- anatase TiO2 [I41/amd], Mg on Ti's site next to interstitial H: r²SCAN (remark: the host may rearrange around Mg_Ti–H_i(+1)) metastable trap level Et − Ev (+/0) 0.26 eV
- B₂O₃-II, germanium incorporated on the boron sublattice (Ge(B)): r2SCAN with HSE06 band edges (remark: further charges may be stable) trap level Et − Ev (+/−) 4.95 eV, trap depth Ec − Et (+/−) 5.69 eV
- (100) HgZn₃Te₄ surface [Pmn2₁, no. 31], top layer Te, then 2 Zn, from the bulk band edges: HSE06 conduction band minimum below the vacuum level 3.8 eV
- (001) Ca₂B₂O₅ surface [P2₁/c, no. 14], top layer O, then Ca: r²SCAN change in distance of the outermost O atoms from the slab midplane on relaxation -0.41 angstrom